Computed values

Q: What does r2SCAN give for La4Ir3Ga16 (No. 123)?
A: The avg. Im ε_inter for λ from 800 to 2500 nm is 29.

Q: What does HSE06 give for Na4IrO5 (No. 79)?
A: The calculated bandgap is 2.04 eV.

Task: estimate the r2SCAN result for CmRhIr (Imma).
Answer: interband contribution to ε2 at 0.5 eV 80, interband contribution to ε2 at 0.75 eV 72, interband contribution to ε2 at 1 eV 62, interband contribution to ε2 at 1.25 eV 57, interband contribution to ε2 at 1.5 eV 44 and interband contribution to ε2 at 2 eV 29

Q: What does r²SCAN+rVV10 give for ZrTe2 (No. 186)?
A: The elastic stiffness constant C11 is 71.7 GPa, the elastic stiffness constant C12 is 15.6 GPa, the elastic stiffness constant C13 is 10.0 GPa, the elastic stiffness constant C33 is 34.4 GPa and the elastic stiffness constant C44 is 7.7 GPa.

Task: estimate the r2SCAN result for Rb2PuTa3O12 (No. 166).
Answer: formation energy -2.79 eV per atom

Task: estimate the r2SCAN result for CeNi9Si4 (I4/mcm).
Answer: Vzz at the Si nucleus -1.67 ×10²¹ V/m² and quadrupole asymmetry parameter for silicon 0.81

Task: estimate the r2SCAN result for Ca2ZnWO6 (No. 12).
Answer: band-gap shift per unit pressure -10.0 meV/GPa, calculated hydrostatic deformation potential of the gap (dE_g/dlnV) 1.53 eV, calculated V(∂Eg^dir/∂V) 1.45 eV and B 153 GPa

Task: estimate the r2SCAN result for Ti3IrSe6 (R-3).
Answer: absorption cross section per particle volume (C_abs/V) for a small sphere immersed in water, 400 to 700 nm 16 μm²/μm³ and absorption cross section per particle volume (C_abs/V) for a small sphere immersed in water, 700 to 1350 nm 8.5 μm²/μm³

Task: estimate the r2SCAN result for CaRu2Si2 (No. 139).
Answer: elastic stiffness constant C11 252 GPa, elastic stiffness constant C12 97.6 GPa, elastic stiffness constant C13 75.4 GPa, elastic stiffness constant C33 162 GPa, elastic stiffness constant C44 65.5 GPa and elastic stiffness constant C66 111 GPa

Task: estimate the r²SCAN+U result for Fr2VOF4·H2O (No. 15).
Answer: effective mass mn* for electrons 18° away from the c axis 4.4 m₀ and mn* at 18° to the bc-plane normal 7.0 m₀

Q: What does r2SCAN give for Ca6IrAu (No. 163)?
A: The product of resistivity and electron mean free path along the least favourable axis is 38.0 ×10⁻¹⁶ Ω m².

Task: estimate the r2SCAN result for Zr5Mn4Ga (No. 47).
Answer: Zr–Mn nearest-neighbor distance 2.92 Å and Zr–Ga nearest-neighbor distance 2.94 Å

Q: What does r2SCAN give for Cu2AsPO7 (No. 8)?
A: The elastic stiffness constant C44 is 75.6 GPa, the elastic stiffness constant C55 is 60.9 GPa, the elastic stiffness constant C66 is 28.1 GPa, the elastic stiffness constant C15 is 17.5 GPa, the elastic stiffness constant C25 is 33.2 GPa and the elastic stiffness constant C35 is 57.8 GPa.

Q: What does r2SCAN give for AgAu2 (Cmcm)?
A: The interband contribution to ε2 at 3 eV is 6.1 and the interband contribution to ε2 at 5 eV is 4.4.

Q: What does r²SCAN+rVV10 give for Ra3InS4Cl (I4/mcm)?
A: The mean Ra Bader volume is 29.9 Å3, the mean In Bader volume is 17.9 Å3, the mean S Bader volume is 32.7 Å3 and the mean Cl Bader volume is 29.4 Å3.

Q: What does r2SCAN give for Ca2ScZrAs4 (No. 10)?
A: The Ca 3d PDOS at EF (states/eV/Ca atom) is 0.13, the Sc 3d PDOS at EF (states/eV/Sc atom) is 0.15, the Zr 4d PDOS at EF (states/eV/Zr atom) is 0.17, the As 4s PDOS at EF (states/eV/As atom) is 0.004 and the As 4p PDOS at EF (states/eV/As atom) is 0.42.